Calculated properties

[DFT-PBEsol] AlSb in F-43m, Be on Al's site, charge -1: distance from Be to Sb (the 4 nearest Sb) = 2.48 Å, stretching force constant between Be and Sb (the 4 nearest Sb) = 3.6 eV/Å²